Simulation summary

Formula & System & Method & Density of states within about 0.4 eV of the Fermi level [states/eV per atom] \\
\hline
alpha-tungsten carbide & magnesium replacing tungsten, doped with 6.25% magnesium & HSEsol & 0.202 \\